compound & symmetry & method & result \\
\hline
InAuTiMg & P4mm & DFT-r2SCAN & quadrupole coupling size (Ti) 8.07 MHz; highest NQR line (Ti) 1.73 MHz; field gradient Vzz (In) -6.06 ×10²¹ V/m²; field gradient's asymmetry (In) 0.15; quadrupole coupling size (In) 113 MHz; highest NQR line (In) 18.8 MHz \\
Al2Ga3Hf3 & Cmcm & DFT-r2SCAN & states at the Fermi level per eV per atom of its element (Hf 5d) 0.56; states at the Fermi level per eV per atom of its element (Ga 4s) 0.015; states at the Fermi level per eV per atom of its element (Ga 4p) 0.15; states at the Fermi level per eV per atom of its element (Al 3p) 0.077 \\